DFT results

At the r2SCAN meta-GGA level, RbLiCd₃O₄(010) surface in Cm (t_film = 3.7 Å) shows an ionization potential (IP) of 3.65 eV.
At the HSE06 hybrid DFT level, a Cu atom occupying a Ni lattice site in ilmenite nickel(II) titanate in R3̄ (12.5% Cu substitution) (remark: not the ground state) shows a largest single-site spin moment (m_max) of 1.713 μB.
At the r2SCAN meta-GGA level, Au substituting for Sb in Cu3SbS4 in Pmn21 (1 in 4) shows a cell parameter a of 7.524 Å, a b-axis lattice constant of 6.496 Å, a c-axis lattice parameter of 6.257 Å, a mean distance between the dopant and its 4 nearest neighbours of 2.418 Å and a change in cell volume per atom of -1.232 %.
According to DFT (PBEsol), SrCuScN in P4/nmm has a computed electronic band gap of 0.00 eV.